First-principles data

r²SCAN+rVV10 run on α-cristobalite SiO2(101) with 4.9 single silanols per nm², etch step (*O)3Si(SH) + H2O(g) → (*O)2Si(OH)(SH) + *OH (H2O breaking the Si-O back bond), 1.63 nm² cell (remark: this method missed its lab check on barriers) finished: activation barrier (from the adsorbed state) = 1.78 eV, transition-state energy (relative to the separated reactants) = 1.18 eV, reverse barrier = 0.36 eV